Task: estimate the optB88-vdW on rev-vdW-DF2 geometries result for an ordered monolayer of the phosphonic acid C6H7O3P (R-PO(OH)2 → RPO3H* + ½ H2, R = phenyl) on bare (110) surface of RuAl (grafting density 3.99 molecules/nm², 2 per simulation cell) (remark: not checked against measurements; r2SCAN+rVV10's magnetism here may be an artefact).
Answer: ΔE_rxn per molecule (vs uncoated surface + gas, negative if favourable) -2.58 eV

Task: estimate the BEEF-vdW on rev-vdW-DF2 geometries result for an ordered monolayer of the sulfonic acid C12H26O3S (R-SO3H → RSO3* + H*, R = dodecyl, H* on a surface anion) on bare MgO(100) (3.79 molecules per nm², 1 per cell) (remark: not checked against measurements).
Answer: ΔE_rxn per molecule (vs uncoated surface + gas, negative if favourable) -2.13 eV

Q: What does r2SCAN+rVV10 on rev-vdW-DF2 geometries give for an ordered monolayer of the thiol C12H10S (R-SH → RS* + ½ H2, R = biphenyl-4-yl) on bare Al(111) (3.63 molecules per nm², 1 per cell) (remark: not checked against measurements; a thicker slab binds a little more weakly)?
A: The ΔE_rxn per molecule (vs uncoated surface + gas, negative if favourable) is -1.87 eV.

Task: estimate the rev-vdW-DF2 result for an ordered monolayer of C6H6O (R-OH → RO* + ½ H2, R = phenyl) on bare (100) surface of TiN (grafting density 3.74 molecules/nm², 1 per simulation cell) (remark: not checked against measurements).
Answer: ΔE_rxn per molecule (vs uncoated surface + gas, negative if favourable) -1.61 eV, area-normalized reaction energy with respect to the uncoated substrate and the vapor (negative values favorable) -6.0 eV/nm² and work function of the bare surface 3.20 eV

Q: What does BEEF-vdW on rev-vdW-DF2 geometries give for an ordered monolayer of the carboxylic acid C12H25NO2 (R-COOH → RCOO* + ½ H2, R = 11-aminoundecyl) on (111) face of bare platinum (grafting density 4.28 molecules/nm², 2 per simulation cell) (remark: not checked against measurements)?
A: The ΔE_rxn per molecule (vs uncoated surface + gas, negative if favourable) is -0.51 eV and the work function of the bare surface is 5.92 eV.

Task: estimate the BEEF-vdW on rev-vdW-DF2 geometries result for an ordered monolayer of the phosphonic acid C11H25O3P (R-PO(OH)2 → RPO3H* + H*, R = undecyl, H* on a surface anion) on bare (10-10) surface of AlN (grafting density 3.24 molecules/nm², 1 per simulation cell) (remark: not checked against measurements; protons moved, so the layer isn't quite the equation's product).
Answer: ΔE_rxn per molecule (vs uncoated surface + gas, negative if favourable) -6.86 eV

Task: estimate the optB88-vdW on rev-vdW-DF2 geometries result for an ordered monolayer of the carboxylic acid C7H5F9O2 (R-COOH → RCOO* + H*, R = 1H,1H,2H,2H-perfluorohexyl, H* on a surface anion) on alpha-phase Al2O3 with a clean exposed (0001) plane (grafting density 3.41 molecules/nm², 2 per simulation cell) (remark: not checked against measurements).
Answer: ΔE_rxn per molecule (vs uncoated surface + gas, negative if favourable) -3.16 eV

Q: What does optB88-vdW on rev-vdW-DF2 geometries give for an ordered monolayer of the carboxylic acid C13H10O2 (R-COOH → RCOO* + ½ H2, R = biphenyl-4-yl) on (110) face of bare tantalum (grafting density 3.72 molecules/nm², 2 per simulation cell) (remark: not checked against measurements; a carboxylate has bent over, and binds through its carbon too)?
A: The ΔE_rxn per molecule (vs uncoated surface + gas, negative if favourable) is -4.26 eV.

Task: estimate the BEEF-vdW on rev-vdW-DF2 geometries result for an ordered monolayer of the phosphonic acid C10H6F17O3P (R-PO(OH)2 → RPO3H* + H*, R = 1H,1H,2H,2H-perfluorodecyl, H* on a surface anion) on bare (10-10) surface of GaN (grafting density 2.03 molecules/nm², 1 per simulation cell) (remark: not checked against measurements; protons moved, so the layer isn't quite the equation's product).
Answer: ΔE_rxn per molecule (vs uncoated surface + gas, negative if favourable) -5.63 eV

Task: estimate the BEEF-vdW on rev-vdW-DF2 geometries result for an ordered monolayer of the alcohol C10H5F17O (R-OH → RO* + H*, R = 1H,1H,2H,2H-perfluorodecyl, H* on a surface anion) on bare hexagonal La2O3(0001) (grafting density 2.49 molecules/nm², 1 per simulation cell) (remark: not checked against measurements; includes a rearrangement of the surface).
Answer: ΔE_rxn per molecule (vs uncoated surface + gas, negative if favourable) -1.40 eV

Task: estimate the optB88-vdW on rev-vdW-DF2 geometries result for an ordered monolayer of the phosphonic acid C10H6F17O3P (R-PO(OH)2 → RPO3* + H2, R = 1H,1H,2H,2H-perfluorodecyl) on bare (110) surface of NiAl (grafting density 3.46 molecules/nm², 2 per simulation cell) (remark: not checked against measurements).
Answer: ΔE_rxn per molecule (vs uncoated surface + gas, negative if favourable) -3.57 eV

Q: What does r2SCAN+rVV10 on rev-vdW-DF2 geometries give for an ordered monolayer of the phosphonic acid C12H24F3O3P (R-PO(OH)2 → RPO3H* + ½ H2, R = 12,12,12-trifluorododecyl) on (111) face of bare gold (grafting density 3.43 molecules/nm², 1 per simulation cell) (remark: not checked against measurements; without the herringbone reconstruction)?
A: The ΔE_rxn per molecule (vs uncoated surface + gas, negative if favourable) is -1.54 eV and the work function of the bare surface is 5.26 eV.

Q: What does BEEF-vdW on rev-vdW-DF2 geometries give for an ordered monolayer of the thiol C11H22S (R-SH → RS* + H*, R = undec-10-enyl, H* on a surface anion) on bare (001)-oriented monoclinic HfO2 surface (grafting density 3.79 molecules/nm², 1 per simulation cell) (remark: not checked against measurements; the surface may rebuild to a lower form)?
A: The ΔE_rxn per molecule (vs uncoated surface + gas, negative if favourable) is -1.43 eV.

Task: estimate the rev-vdW-DF2 result for an ordered monolayer of the phosphonic acid C11H23O3P (R-PO(OH)2 → RPO3H* + H*, R = undec-10-enyl, H* on a surface anion) on bare (-111)-oriented monoclinic ZrO2 surface (grafting density 2.25 molecules/nm², 1 per simulation cell) (remark: not checked against measurements; protons moved, so the layer isn't quite the equation's product).
Answer: ΔE_rxn per molecule (vs uncoated surface + gas, negative if favourable) -4.08 eV and area-normalized reaction energy with respect to the uncoated substrate and the vapor (negative values favorable) -9.2 eV/nm²

Q: What does rev-vdW-DF2 give for an ordered monolayer of the alkyne C8H6 (R-C≡CH → RCC* + ½ H2, R = phenyl) on bare Co(0001) (3.17 molecules per nm², 1 per cell) (remark: not checked against measurements)?
A: The ΔE_rxn per molecule (vs uncoated surface + gas, negative if favourable) is -2.44 eV, the area-normalized reaction energy with respect to the uncoated substrate and the vapor (negative values favorable) is -7.8 eV/nm² and the work function of the bare surface is 5.23 eV.

Q: What does r2SCAN+rVV10 on rev-vdW-DF2 geometries give for an ordered monolayer of the alkyne C8H6 (R-C≡CH → RCC* + ½ H2, R = phenyl) on bare Ir(111) (5.24 molecules per nm², 2 per cell) (remark: not checked against measurements; a thicker slab probably binds a little more strongly)?
A: The ΔE_rxn per molecule (vs uncoated surface + gas, negative if favourable) is -2.09 eV.